Computed values

## amorphous In-Ga-Zn oxide (In:Ga:Zn = 1:3:6), Zn atom (bonded to 4 O and 1 H; to 4 O without the defect; 1.96 Å from the defect) at interstitial H (charge -1; as H on metal; nearest metals Ga at 1.6 Å, Zn at 2.0 Å, Zn at 2.1 Å, Zn at 3.2 Å and Zn at 3.3 Å)
r2SCAN meta-GGA results
remark: not checked against measurements; a learned potential made the glass; usually not the lowest form at this charge; without the cell's charged background, about 0.2 eV higher per unit of positive charge; with the core hole its sign may differ
initial-state ΔBE(Zn 1s) vs. the Zn mean in the defect-free film: 0.00 eV
initial-state Zn 1s core-level shift (CLS) from the same atom's binding energy in the pristine structure: -0.06 eV

## amorphous In-Ga-Zn oxide (In:Ga:Zn = 1:1:4), O atom (bonded to 4 Zn; 2.90 Å from the defect) at interstitial H (charge +1; as a hydroxyl; nearest metals Zn at 2.3 Å, Zn at 2.4 Å, Zn at 2.5 Å, Zn at 2.6 Å and In at 2.7 Å)
LAK on r²SCAN geometries results
remark: such values missed their lab check; a learned potential made the glass; the sign means little, as η is near 1
¹⁷O quadrupolar coupling constant C_Q: -1.66 MHz

## bare anatase TiO2(101), recoil ejection of O from the surface, kick along the outward normal to the O atom, which has 3 O-Ti bonds to the surface and lies 0.64 Å below the highest atom, 1.16 nm² cell at 0 K, one trajectory after a recoil of 10.32 eV
r²SCAN molecular dynamics results
O rise (t = 4.89 fs): 0.54 Å
O rise (t = 10.25 fs): 1.07 Å
O rise (t = 15.62 fs): 1.51 Å
O rise (t = 23.82 fs): 2.04 Å
O rise (t = 33.96 fs): 2.57 Å
O rise (t = 44.33 fs): 3.01 Å

## Ru–(cyclic C(CHCH$_{3}$)CHCHCHCHCH) fragment on the Ru(10$\bar{1}$1) surface
rev-vdW-DF2 results
shortest Ru-Ru bond length at the adsorbate/surface interface: 2.33 Å
shortest C-Ru distance (adsorbate C, surface Ru): 2.16 Å
ruthenium–carbon bond length in the adsorbate: 2.12 Å
max. C-C bond length (adsorbate): 1.52 Å

## α-cristobalite SiO2(101) with 4.9 single silanols per nm², etch step (*O)2(*S)SiF + CH3F(g) → (*O)2SiF2 + *S(CH3) (CH3F breaking the Si-S back bond; S in place of one of the site's O neighbours), 1.63 nm² cell
HSE06-D3(BJ)//r²SCAN+rVV10 results
theoretical initial thin-slab band gap including surface states: 6.44 eV
HOMO level of the slab before the etch step (E$_{vac}$ = 0): -7.88 eV
pre-reaction lowest unoccupied energy level of the slab with respect to vacuum: -1.44 eV

## monoclinic HfO$_{2}$, N$_{O}$–N$_{O}$ pair, charge +1, spin 1/2, on the O site with 3 Hf at a mean 2.08 Å and the O site with 3 Hf at a mean 2.08 Å, about C1 symmetry, nucleus: Hf with 6 O at 2.06 to 2.27 Å and 1 N at 2.20 Å, 3.01 Å from the atom with the most spin
PBEsol on HSE06 geometries results
site spin magnetisation (Voronoi-cell integration): 0.034 electrons

## Al(CH3CH(CH2)CH3)Cp adsorbed on Al/Rh-terminated RhAl(110)
rev-vdW-DF2 results
shortest Al-Rh distance (adsorbate Al, surface Rh): 2.52 Å
shortest Al-Al bond length at the adsorbate/surface interface: 2.60 Å
shortest C-Rh distance (adsorbate C, surface Rh): 2.26 Å
shortest C-Al distance (adsorbate C, surface Al): 2.25 Å
r$_{max}$(Al–C), adsorbate-internal bonds: 2.30 Å
max. C-C bond length (adsorbate): 1.54 Å

## 4H-SiC, Al$_{Si}$–C$_{i}$ pair, 4H polytype, charge 0, Cs symmetry
r2SCAN meta-GGA results
C–C bond length at the defect: 1.286 Å
total spin moment m$_{spin}$: 1 Bohr magnetons

## interfacial Mo in the Ru(0001)/N-TiN(111) coincidence interface (N-terminated TiN), one solute atom per 1.01 nm², matched at 16:13 surface cells, rotated by 13.9°, TiN strained by 0.3% and 0.3%
r2SCAN meta-GGA results
remark: this method missed its lab check; an idealized interface, with no sites tried inside the TiN
Rice-Wang change in cleavage work per impurity atom (negative when embrittling), impurity left on the Ru side of the cleaved interface: 0.59 eV
change in ideal work of separation per area, solute remaining on the Ru surface: 0.09 J/m^2

## oxygen vacancy in amorphous indium–gallium–zinc oxide (In:Ga:Zn atomic ratio 2:1:3), 162-atom sample no. 4
HSE06 + transition-state theory with r²SCAN prefactors results
remark: a learned potential made the glass; not checked against measurements; corrected for the glass's own relaxation
log10 of the defect diffusivity in cm²/s, charge +2, 100 °C: -22.3
log10 of the defect diffusivity in cm²/s, charge +2, 200 °C: -17.7
log10 of the defect diffusivity in cm²/s, charge +2, 300 °C: -14.8
log10 of the defect diffusivity in cm²/s, charge +2, 400 °C: -12.7

## diamond cubic Si, Al$_{Si}$–B$_{Si}$ pair, charge -1, spin 1/2, about C3v symmetry, nucleus: Si with 3 Si at 2.34 to 2.37 Å and 1 Al at 2.46 Å, 3.99 Å from the atom with the most spin, mean of 3 alike
HSE06 hybrid DFT results
remark: probably depends on the cell's size
site spin magnetisation (Voronoi-cell integration): 0.017 electrons
N$_{p}$↑ − N$_{p}$↓ in the atom's PAW sphere: 0.007 electrons
d-projected spin magnetization within the atom's PAW sphere: 0.001 electrons

## clean InN(10-10), neutral O atom on N's site, 1.61 nm² cell
rev-vdW-DF2//r²SCAN+rVV10 results
remark: r2SCAN+rVV10 missed its lab check
E(top layer) − E(layer 6): -0.69 eV
total-energy difference E$_{2nd}$ layer − E$_{6th}$ layer: 0.11 eV
energy change on moving the atom from the sixth layer to the third layer: -0.25 eV
segregation energy from the sixth to the fourth atomic layer, negative if favourable: 0.00 eV

## Ge-doped monoclinic Hf$_{0.5}$Zr$_{0.5}$O$_{2}$ (P21/c) with 3.12% of cation sites substituted, stress-free, one quasi-random Zr16Hf15GeO64 cell
DFT (PBEsol) results
remark: not checked against measurements
shortest axis of the pseudocubic unit cell: 5.106 Å
pseudocubic lattice parameter b$_{pc}$, with a$_{pc}$ ≤ b$_{pc}$ ≤ c$_{pc}$: 5.171 Å
longest cell edge in the pseudocubic setting: 5.298 Å

## cubic InP [F$\bar{4}$3m], Sn$_{P}$
HSE06 hybrid DFT results
remark: not checked against measurements
full width at half maximum of the emission band at 300 K for electron capture at charge 0: 0.30 eV

## the reaction IrH(CO)4* → IrH(CO)3* + CO* on Ir(111)
RPBE//rev-vdW-DF2 results
remark: it probably has a faster way to split; no saddle, as the path falls straight to the products; a reactant or product has no intact minimum
maximum energy along the proposed reaction path, relative to the gas-phase reactant: -1.66 eV

## gas-phase conversion of Ir(acac)(cod) to Ir(SiH$_{3}$)$_{2}$(acac)(cod) via oxidative addition of Si$_{2}$H$_{6}$, acac: acetylacetonate, cod: 1,5-cyclooctadiene
ωB97X-D3(BJ) results
length of the broken Si–Si bond at the product geometry: 3.00 Å
Mayer BO of the ruptured Si-Si bond at the product geometry: 0.15
length of the new iridium–silicon bond in the reaction product: 2.36 Å
Hirshfeld partial charge on Ir in the reaction product: 0.15 e

## polar orthorhombic (Pca21) HfO2 with In on 6.25% of the cation sites and Nb on 6.25% of the cation sites, stress-free, one quasi-random Hf28In2Nb2O64 cell
r²SCAN+rVV10 results
effective coordination number of O: 3.4
average bond length of O: 2.125 Å

## molybdenum atom replacing silicon in a free-standing MoSi$_{2}$N$_{4}$ monolayer
HSE06 hybrid DFT results
remark: a charge is only barely stable; such values missed their lab check
transition level ε(0/-) measured from the VBM: 2.27 eV
transition level ε(0/-) measured down from the CBM: 0.01 eV
vacuum-referenced (0/-1) charge transition level: -3.52 eV

## reaction between adsorbed Al(CH$_{3}$CH(CH$_{2}$)CH$_{3}$)3 and adsorbed Ta(CH$_{3}$)$_{3}$Cl$_{2}$ yielding Al(CH$_{3}$CH(CH$_{2}$)CH$_{3}$)3Cl and Ta(CH$_{3}$)$_{3}$Cl adsorbates on aluminum-terminated Al$_{3}$Ta(110)
harmonic transition-state theory on optB88-vdW//rev-vdW-DF2 results
remark: the same calculation in rev-vdW-DF2 missed its lab check on barriers
log10 of the reverse rate constant in s⁻¹ at 300 °C, per site at unit coverages: -1.5

## surface decomposition of CH$_{2}$CH* to C$_{2}$H$_{2}$* + H* on the Si termination of CoSi$_{2}$(111)
RPBE//rev-vdW-DF2 results
remark: not checked against measurements
reaction energy for separately adsorbed reactants and products: -0.03 eV

## Mn at the coincidence interface of Mo(110) with bcc Ta(110), one solute atom per 0.63 nm², matched at 9:8 surface cells, rotated by 19.5°, Ta strained by 1.1% and 1.1%
RPBE results
remark: the same calculation in r2SCAN missed its lab check; an idealized interface, with no sites tried inside the Ta; an atom of the conductor has entered the other material
Rice-Wang change in cleavage work per impurity atom (negative when embrittling), impurity left on the Ta side of the cleaved interface: -0.48 eV

## a single H adatom on Pt(111)
transition-state theory on RPBE with r²SCAN+rVV10's prefactor results
remark: the same calculation in r2SCAN+rVV10 missed its lab check on barriers; only a scale, as the barrier is under 3 kT
hop frequency per pathway in the easiest direction at 25 °C: 7.5e+11 s⁻¹
hop frequency per pathway in the easiest direction at 100 °C: 1.3e+12 s⁻¹
hop frequency per pathway in the easiest direction at 250 °C: 2.6e+12 s⁻¹
hop frequency per pathway in the easiest direction at 400 °C: 3.7e+12 s⁻¹

## gas-phase oxidative addition MoCp(CO)(NO) + CH4 → MoH(CH3)Cp(CO)(NO)
ωB97X-D3(BJ) results
Hirshfeld partial charge on Mo in the reaction product: 0.43 e

## an isolated pair of neutral Cs and Ta atoms, lowest electronic state found, positive if the Ta end is positive
scalar-relativistic r²SCAN results
net electric dipole at a pair distance of 1.5 Å: -0.64 D
net electric dipole at a pair distance of 1.6 Å: -0.77 D
net electric dipole at a pair distance of 1.8 Å: -1.46 D
net electric dipole at a pair distance of 2 Å: -2.77 D
net electric dipole at a pair distance of 2.2 Å: -5.48 D
net electric dipole at a pair distance of 2.4 Å: -5.50 D

## SiOC(CH$_{3}$)(CHC(CH$_{3}$)(O)) adsorbed on the Mo (111) facet
RPBE//rev-vdW-DF2 results
remark: the same calculation in rev-vdW-DF2 missed its lab check
reaction energy of formation from gaseous CH$_{4}$, H$_{2}$O, SiH$_{4}$ and H$_{2}$: 3.81 eV

## short-circuited WN(0001)/ZrO$_{2}$(111)/WN(0001) capacitor with a polar Pca2_1 film and N-terminated electrodes, 6 cation planes thick, NiAs-type WN strained to fit the film, abrupt single-domain model, polarization counted from cubic fluorite, at the interface that the polarization points away from
r²SCAN+rVV10 results
remark: not checked against measurements; an electrode reconstructed
distance between the film's outermost cation plane and the first electrode plane: 2.62 Å
electrode rumpling (first atomic layer): 0.12 Å
Bader charge per unit area of the electrode half nearer the interface: -1.73 e/nm²
mean O Bader charge (outermost O sites of the film): -1.12 e
z(outermost O) − z(outermost cations) in the film (z pointing outward): 1.26 Å

## amorphous indium zinc oxide with an atomic In:Zn ratio of 2:1, O atom (bonded to 3 In and 1 Zn; 3.76 Å from the defect) at an O vacancy (charge +2; the missing O was bonded to 3 In and 1 Zn; nearest metals In at 2.1 Å, In at 2.2 Å, Zn at 2.3 Å, In at 2.7 Å and Zn at 3.2 Å)
HSE06 on r²SCAN geometries results
remark: such values missed their lab check; a learned potential made the glass; includes a lasting rearrangement of the glass; the sign means little, as η is near 1
¹⁷O quadrupolar coupling constant C_Q: 1.99 MHz

## the transition state of the gas-phase reaction Si(CH3)3(OCH3) + Si(OOH)(OSiH3)3 → Si(CH3)3(OOSi(OSiH3)3) + CH3OH, singlet path; second reactant: a molecular model of a hydroperoxide; surface modeled: silica
ωB97X-D3(BJ) results
H-O distance (forming bond): 1.01 Å
H–O Mayer bond order (forming bond): 0.78

## tetragonal (P42/nmc) ZrO2 with La on 12.5% of the cation sites and compensating vacancies on 3.12% of the O sites, with the dopants filling adjacent cation planes in turn, normal to the polar phase's c axis, stress-free, Zr28La4O62 cell
r²SCAN+rVV10 results
remark: this method missed its lab check; the tetragonal cell is distorted, and is tetragonal only on average
mean static dielectric constant at fixed strain: 33.9
smallest principal value of ε$_{r}$^S (static): 30.1
intermediate principal value of the clamped static dielectric tensor: 35.5
highest principal static k value at fixed strain: 36.0

## polar o-HfO$_{2}$ co-doped on the cation sublattice with La (6.25%) and W (3.12%), stress-free, one quasi-random Hf29La2WO64 cell, uniform polarization reversal with oxygen crossing the cation planes, through Pbcm
DFT (PBEsol) results
remark: the same calculation in r2SCAN+rVV10 missed its lab check; real films switch at far lower fields
intrinsic coercive field from max. dE/dP along the path, forward switching: 18.1 MV/cm
intrinsic E$_{c}$ from the steepest slope of the path (backward): 18.1 MV/cm

## Co at the Ru(0001)/bcc Ta(110) coincidence interface, one solute atom per 0.76 nm², matched at 6:5 surface cells, rotated by 19.5°, Ta strained by 0.2% and -1.8%
DFT (PBEsol) results
remark: the same calculation in r2SCAN missed its lab check; an idealized interface, with no sites tried inside the Ta; the conductor would break within itself first
Rice-Wang change in cleavage work per impurity atom (negative when embrittling), impurity left on the Ru side of the cleaved interface: 0.05 eV

## gaseous NF3, name: nitrogen trifluoride
ωB97M-V//ωB97X-D3(BJ) results
weight of F 2p AOs in the MO of the attached electron (strongly stretched anion): 84 %
weight of N 2p AOs in the MO of the attached electron (strongly stretched anion): 14 %
root-mean-square radius of the extra electron's orbital in the much stretched anion: 1.2 Å